Calculated properties

clean (111) surface of copper, tetrakis(tert-butoxo)hafnium adsorbed on a full inhibitor layer of 3-hexyne (bound by hexyne → C6H9* + ½ H2; 2.7 per nm²), less one molecule per cell,, A = 1.48 nm² per cell | r2SCAN+rVV10 | shortest distance from the molecule's H to the surface's Cu: 2.77 Å | height of the precursor's Hf above the undisturbed layer's top heavy atom: 2.8 Å | net Bader charge of the adsorbed molecule: -0.02 e